According to HSE06, Na3Np2MoN6 [C2/m] has a calculated smallest direct gap of 0.17 eV.

At the r²SCAN level, Zr5Mn4Fe [P4/mmm] shows an absorption cross section per unit volume of a small sphere in water from 400 to 700 nm of 18 μm²/μm³ and an absorption cross section per unit volume of a small sphere in water from 700 to 1350 nm of 6.9 μm²/μm³.

At the r²SCAN level, ScPt2Ge [P6_3/mmc] shows a reflectance (λ = 450 nm) of 38 %, a reflectance (λ = 550 nm) of 39 %, a reflectance (λ = 633 nm) of 47 % and a reflectance (λ = 650 nm) of 50 %.

At the HSE06 level, LiTlVI6 [C2] shows a calculated band gap Eg of 0.00 eV.